Simulation summary

With r2SCAN, we obtain for tetragonal Fe₄CoPt₃ (100) [I4/mmm] (slab thickness = 7.5 Å) an electronic DOS in a window of about ±0.2 eV centered on the Fermi energy of 0.697 states/eV per atom, a spin polarization near E_F of -58.00 % and a maximum local spin moment of 3.393 Bohr magnetons. Calculations on monoclinic In₅P₂As₂Sb (010) [Cm] (slab thickness = 4.3 Å) with PBEsol yield a computed smallest valence-to-conduction band gap at the same k-point of 1.650 eV. Calculations on monoclinic KTcO₃ [P2₁/m] with PBEsol yield a separation of the closest pair of atoms of 1.702 Å. Calculations on a neutral Sb vacancy (site 1 of 2) in In5As2Sb3 [C2/m] (30-atom cell) with HSE06 yield an electronic DOS in a window of about ±0.4 eV centered on the Fermi energy of 0.369 states/eV per atom.